InAl3P4 (#215), fluorine on the phosphorus site (FP), alloy with ordered site occupancies; r²SCAN with HSE06 band edges (remark: such peaks were too low in GaN); free-to-bound emission peak (radiative electron capture, initial q = +2) 0.88 eV